First-principles data

farringtonite Mg3(PO4)2 (P21/c), on the r2SCAN structure by RPA => cohesive energy 5.22 eV per atom
CsH2PO4 (P21/m) by DFT-r2SCAN => cohesive energy 4.46 eV per atom
Pb5S2I6 (#12) by r2SCAN+rVV10 => cohesive energy 3.06 eV per atom
bixbyite-type Tl2O3 by DFT-r2SCAN => cohesive energy 3.29 eV per atom; vs lab value: cohesive energy 3.12 eV per atom (heats of formation)
Sr(OH)2 (#62) by r2SCAN+rVV10 => cohesive energy 4.48 eV per atom
Mn3Al2Si3O12 (Ia-3d) by r2SCAN+rVV10 => cohesive energy 6.18 eV per atom
Cu2ZnSnS4 (#82) by DFT-r2SCAN => cohesive energy 3.60 eV per atom
LuCo3B2 (P6/mmm) by DFT-r2SCAN => cohesive energy 5.59 eV per atom